First-principles data

- trigonal MnCoAsCl (P3m1), under 4 GPa: PBEsol V/N 14.0 Å³ per atom